Q: What does DFT-r2SCAN give for WNi2Pt6 in C2/m?
A: The g(EF) is 0.82 per eV per atom.

Q: What does DFT-r2SCAN give for CaAgCu2F8 in I-4?
A: The density ρ is 4.65 g/cm³.

Q: What does r2SCAN+U give for Tl3UF7 in Cm?
A: The calculated Eg^dir is 2.02 eV and the calculated SOC-corrected band gap is 1.74 eV.

Q: What does r2SCAN+rVV10 give for La3Te5 in P63/mcm?
A: The mean Bader basin volume V_Bader of La is 22.8 Å^3 and the mean Bader basin volume V_Bader of Te is 38.6 Å^3.

Task: estimate the r2SCAN+rVV10 result for C6H7NO3 in P21/m.
Answer: ΔE_hull 318 meV atom⁻¹, crystal binding energy relative to isolated atoms 4.77 eV/atom and density ρ 1.55 g/cm³

Task: estimate the r2SCAN+rVV10 result for CaLa4Sb5 in Immm.
Answer: cell volume per atom 34.4 Å³ per atom

Task: estimate the r2SCAN+rVV10 result for NaTl3In2Br6 in C2/m.
Answer: electric field gradient Vzz at Na 0.38 ×10²¹ V/m², ηQ(Na) 0.13, Na quadrupolar coupling constant CQ (absolute value) 0.955 MHz, highest pure quadrupole resonance frequency of sodium 0.479 MHz, electric field gradient Vzz at In -1.12 ×10²¹ V/m² and ηQ(In) 0.88

Q: What does DFT-r2SCAN give for BaAgIn3 in I4mm?
A: The electron occupation of the 5p subshell per indium atom is 2.3 and the occupied In 5p band center relative to the Fermi level is -2.48 eV.

Task: estimate the DFT-r2SCAN result for Sr3Pd3Sn in Cmcm.
Answer: density of states at the Fermi energy including spin-orbit interaction 0.50 per eV per atom

Task: estimate the DFT-HSE06 result for CsRbIn2I8 in R-3.
Answer: calculated electronic band gap 3.46 eV

Q: What does DFT-r2SCAN give for Na8SnSi6O18 in R-3m?
A: The mean Bader charge on sodium atoms is 0.89 e, the mean Bader charge on tin atoms is 2.70 e, the mean Bader charge on silicon atoms is 3.32 e and the mean Bader charge on oxygen atoms is -1.65 e.

Q: What does DFT-r2SCAN give for Y2AgIn2 in C2/m?
A: The small-sphere absorption in water over the 400–700 nm range is 22 μm²/μm³ and the small-sphere absorption in water over the 700–1350 nm range is 7.0 μm²/μm³.

Q: What does r2SCAN+U give for YFeIrO6 in P-31c?
A: The bulk elastic modulus is 170 GPa.

Q: What does DFT-r2SCAN give for HfTiNb in C2/m?
A: The cell volume per atom is 19.2 Å³ per atom.

Q: What does DFT-r2SCAN give for Y2RhIn3 in Pmm2?
A: The hyperbolic window width is 0.00 eV and the average interband ε₂ between 800 and 2500 nm is 32.

Q: What does r2SCAN+rVV10 give for Ba8BiP4 in C2/m?
A: The Ba 5d projected DOS at the Fermi level (states/eV per Ba atom) is 0.13, the Bi 6s projected DOS at the Fermi level (states/eV per Bi atom) is 0.005, the Bi 6p projected DOS at the Fermi level (states/eV per Bi atom) is 0.18 and the P 3p projected DOS at the Fermi level (states/eV per P atom) is 0.050.

Q: What does DFT-r2SCAN give for La2MgHfO6 in R-3?
A: The mean Bader basin volume V_Bader of La is 18.3 Å^3, the mean Bader basin volume V_Bader of Mg is 4.5 Å^3, the mean Bader basin volume V_Bader of Hf is 9.5 Å^3 and the mean Bader basin volume V_Bader of O is 13.4 Å^3.

Q: What does DFT-r2SCAN give for Sc5RhIr4 in P4/mmm?
A: The mean Bader basin volume V_Bader of Sc is 9.5 Å^3, the mean Bader basin volume V_Bader of Rh is 22.3 Å^3 and the mean Bader basin volume V_Bader of Ir is 23.9 Å^3.

Q: What does r2SCAN+rVV10 give for PbAcO2I in P21/m?
A: The nearest-neighbour Pb–O distance is 2.31 Å, the nearest-neighbour Ac–O distance is 2.42 Å and the nearest-neighbour Ac–I distance is 3.50 Å.

Task: estimate the r2SCAN+rVV10 result for C9H8O in P21/c.
Answer: ΔHf -0.08 eV/atom

Q: What does DFT-r2SCAN give for PbZr2O2 in I4/mmm?
A: The calculated electronic band gap is 0.00 eV.

Task: estimate the DFT-r2SCAN result for SrCa2WO6 in R3.
Answer: electric field gradient Vzz at Sr 5.46 ×10²¹ V/m², ηQ(Sr) 0.00, Sr quadrupolar coupling constant CQ (absolute value) 40.2 MHz, highest pure quadrupole resonance frequency of strontium 6.71 MHz, electric field gradient Vzz at W 2.33 ×10²¹ V/m² and ηQ(W) 0.00

Task: estimate the DFT-r2SCAN result for MgIn4Sn in P-6m2.
Answer: ε2 at 0.5 eV excluding the intraband (Drude) term 240, ε2 at 0.75 eV excluding the intraband (Drude) term 111, ε2 at 1 eV excluding the intraband (Drude) term 58, ε2 at 1.25 eV excluding the intraband (Drude) term 39, ε2 at 1.5 eV excluding the intraband (Drude) term 26 and ε2 at 2 eV excluding the intraband (Drude) term 13

Task: estimate the DFT-r2SCAN result for HfZrRhZn in P4mm.
Answer: electron occupation of the 5d subshell per hafnium atom 3.2, occupied Hf 5d band center relative to the Fermi level -2.65 eV, electron occupation of the 4d subshell per zirconium atom 3.2, occupied Zr 4d band center relative to the Fermi level -2.20 eV, electron occupation of the 4d subshell per rhodium atom 8.3 and occupied Rh 4d band center relative to the Fermi level -3.23 eV